First-principles data

## intermetallic AgCu2Pt in I-4m2
PBEsol results
V/N: 14 Å3/atom

## indium aluminum telluride (InAlTe3) in R32
PBEsol results
V/N: 29 Å3/atom